DFT results

r2SCAN gives rhombohedral Ca2CdNpO6 (R3) a Np–O nearest-neighbor distance of 2.07 Å, a Cd–O nearest-neighbor distance of 2.25 Å and a Ca–O nearest-neighbor distance of 2.31 Å.

r2SCAN gives hexagonal Sc4SiC2S (P-6m2) a Sc–C nearest-neighbor distance of 2.30 Å, a Sc–S nearest-neighbor distance of 2.64 Å and a Sc–Si nearest-neighbor distance of 2.96 Å.